Calculated properties

HSE06 on r2SCAN+rVV10 geometries gives a two-dimensional NbOBr2 monolayer with the NbOI2-type lattice (at +4% strain along the halogen-bridged axis with the other axis held, uniform polarization reversal at fixed lattice) (remark: not checked against measurements; not at this method's own saddle) a switching barrier of 31.89 meV per 8-atom cell.
DFT-PBEsol predicts that an NbOI2-type monolayer of NbOCl2 (at +2% strain along the metal-oxygen chain axis with the other axis held, uniform polarization reversal at fixed lattice) (remark: not checked against measurements) has a switching barrier of 79.59 meV per 8-atom cell.